InBNP in P3m1, #156 was studied in MACE-MPA-0 (machine-learned potential) (remark: without LO-TO splitting), where its highest-frequency Γ mode without LO–TO splitting equals 549 cm-1. Within r²SCAN+D3(BJ), ordered Ge<sub>1.5</sub>Si<sub>1.5</sub>N<sub>4</sub> in C2, #5 (under biaxial strain of +1.5% in the (001) plane) is found to have a calculated min. direct gap of 3.442 eV. Within PBE, SnSiGeO<sub>6</sub> in P1, #1 ((001) biaxial strain, ε<sub>∥</sub> = -4.5%, ε<sub>⊥</sub> = 0) is found to have a strain energy per atom of 13.64 meV/atom and a mean in-plane stress (negative in compression) of -3.486 GPa. NaLaHf<sub>2</sub>O<sub>6</sub> in I-42m, #121 ((110) biaxial strain, ε<sub>∥</sub> = +2%, ε<sub>⊥</sub> = 0) was studied in r2SCAN, where its directionally averaged hole effective mass (harmonic mean) equals 1.316 mₑ and its mean in-plane stress (negative in compression) equals 8.072 GPa. Ge<sub>5</sub>Si<sub>9</sub> in R3m, #160 was studied in PBEsol, where its formation energy from the elements equals 0.0 eV/atom. SnSSe in P6<sub>3</sub>mc, #186 was studied in PBE+D3(BJ), where its wavenumber of the lowest-lying optical phonon at the Brillouin zone centre (negative if imaginary) equals -65.68 cm-1. InSbPAs in Pmm2, #25 (under biaxial strain of -0.75% in the (010) plane) was studied in PBE, where its average volume per atom equals 24 A^3/atom. Within PBE, MnP-type nickel monosilicide (applied [100]–[001] shear of +2.25%) is found to have a strain energy per atom of 2.551 meV/atom and a σ<sub>shear</sub> of 2.955 GPa. AgHgAsS<sub>3</sub> in Cc, #9 (under biaxial strain of -1% in the (001) plane) was studied in PET-OMat-S (machine-learned potential), where its strain energy per atom equals 0.943 meV/atom and its mean in-plane stress (negative in compression) equals -0.649 GPa. Within r2SCAN, Nb<sub>2</sub>CIn MAX phase is found to have an average volume per atom of 16 A^3/atom. Within PBEsol, Ni<sub>2</sub>GeO<sub>4</sub> (nickel germanate) in Fd-3m, #227 (spins antiparallel between neighbouring (001) planes) is found to have a largest atomic spin magnetic moment of 1.535 Bohr magnetons and a total energy minus that of the run with ferromagnetic starting moments of 21.13 meV per Ni atom. When Ni2GeO4 (cubic, Fd-3m) is measured, the ordered moment is 2.2 μB (for Ni, 4.2 K). ordered Sn<sub>0.25</sub>Ge<sub>0.25</sub>Si<sub>0.5</sub>O<sub>2</sub> in Pmmm, #47 (under biaxial strain of +3% in the (001) plane) was studied in PBEsol, where its calculated band gap equals 1.3 eV. Y<sub>3</sub>BiO<sub>4</sub>Se<sub>2</sub> in Amm2, #38 (under biaxial strain of -0.5% in the (010) plane) was studied in revPBE, where its calculated min. direct gap equals 2.168 eV. Within PBEsol, TaV3O8 in Amm2 (-1% uniaxial strain along [010]) is found to have a D(E) averaged from about 0.4 eV below to about 0.4 eV above E<sub>F</sub> of 0.405 states/eV per atom, a spin polarization P close to the Fermi level of 79.88 %, a largest atomic spin magnetic moment of 1.613 Bohr magnetons, a strain energy per atom of 0.574 meV/atom and an axial stress under uniaxial loading (tensile positive) of -1.494 GPa. CoNi in Pm-3m, #221 was studied in PBEsol, where its average volume per atom equals 11 A^3/atom. Within LDA, ordered Al<sub>0.5</sub>In<sub>0.5</sub>P<sub>0.5</sub>As<sub>0.5</sub> in R3m, #160 ((11-20) biaxial strain, ε<sub>∥</sub> = +1.6%, ε<sub>⊥</sub> = 0) is found to have an average electron effective mass of 0.07 mₑ.